Simulation summary

AlCu in C2/m, cobalt substituting for copper, the 4i Cu position whose shortest interatomic distance is 2.38 Å, to Al, lattice parameter β = 125°
functional: DFT (r2SCAN)
remark: not checked against measurements
relative formation energy of Co (most stable site = 0) under extreme Cu-rich conditions, at which a native defect forms at no energy cost: 0.00 eV
relative formation energy of Co (most stable site = 0) under extreme Al-rich conditions, at which a native defect forms at no energy cost: 0.00 eV
relative formation energy of Co (most stable site = 0) at chemical potentials midway between the two limits: 0.00 eV

Al3Ti (titanium trialuminide) in I4/mmm, cobalt substituting for aluminum, Al on 4d in the ideal crystal, tetragonal D0_22 polymorph
functional: RPBE
remark: not checked against measurements; it's magnetic in only some functionals
relative formation energy of Co (most stable site = 0) under extreme Al-rich conditions, at which a native defect forms at no energy cost: 1.67 eV
relative formation energy of Co (most stable site = 0) under extreme Ti-rich conditions, at which a native defect forms at no energy cost: 0.00 eV
relative formation energy of Co (most stable site = 0) at chemical potentials midway between the two limits: 0.47 eV

Al3Ni2 in P-3m1, cobalt substituting for aluminum, Wyckoff position 1a of Al
functional: DFT (r2SCAN)
remark: not checked against measurements
relative formation energy of Co (most stable site = 0) under extreme Ni-rich conditions, at which a native defect forms at no energy cost: 1.66 eV
relative formation energy of Co (most stable site = 0) under extreme Al-rich conditions, at which a native defect forms at no energy cost: 2.86 eV
relative formation energy of Co (most stable site = 0) at chemical potentials midway between the two limits: 2.04 eV

Al3Zr (zirconium trialuminide) in I4/mmm, cobalt substituting for aluminum, Al site (4e) in the ZrAl3-type structure
functional: DFT (r2SCAN)
remark: not checked against measurements
relative formation energy of Co (most stable site = 0) under extreme Al-rich conditions, at which a native defect forms at no energy cost: 1.20 eV
relative formation energy of Co (most stable site = 0) under extreme Zr-rich conditions, at which a native defect forms at no energy cost: 0.37 eV
relative formation energy of Co (most stable site = 0) at chemical potentials midway between the two limits: 0.37 eV

CuAl2 in I4/mcm, Co on Al's site
functional: DFT (r2SCAN)
remark: not checked against measurements; it's magnetic in only some functionals
relative formation energy of Co (most stable site = 0) under extreme Cu-rich conditions, at which a native defect forms at no energy cost: 0.77 eV
relative formation energy of Co (most stable site = 0) under extreme Al-rich conditions, at which a native defect forms at no energy cost: 2.11 eV
relative formation energy of Co (most stable site = 0) at chemical potentials midway between the two limits: 1.44 eV

Ni2Si (dinickel silicide) in Pnma, cobalt substituting for silicon
functional: DFT (r2SCAN)
remark: not checked against measurements
relative formation energy of Co (most stable site = 0) under extreme Ni-rich conditions, at which a native defect forms at no energy cost: 0.00 eV
relative formation energy of Co (most stable site = 0) under extreme Si-rich conditions, at which a native defect forms at no energy cost: 3.16 eV
relative formation energy of Co (most stable site = 0) at chemical potentials midway between the two limits: 1.48 eV

TiSi2 (titanium disilicide) in Fddd, cobalt substituting for silicon, cell axes in order of increasing length a, b, c
functional: DFT (r2SCAN)
remark: not checked against measurements; it's magnetic in only some functionals
relative formation energy of Co (most stable site = 0) under extreme Ti-rich conditions, at which a native defect forms at no energy cost: 0.00 eV
relative formation energy of Co (most stable site = 0) under extreme Si-rich conditions, at which a native defect forms at no energy cost: 4.04 eV
relative formation energy of Co (most stable site = 0) at chemical potentials midway between the two limits: 1.30 eV

TiSi (titanium monosilicide) in Pnma, cobalt substituting for titanium
functional: RPBE
remark: not checked against measurements; it's magnetic in only some functionals
relative formation energy of Co (most stable site = 0) under extreme Ti-rich conditions, at which a native defect forms at no energy cost: 3.82 eV
relative formation energy of Co (most stable site = 0) under extreme Si-rich conditions, at which a native defect forms at no energy cost: 0.00 eV
relative formation energy of Co (most stable site = 0) at chemical potentials midway between the two limits: 0.62 eV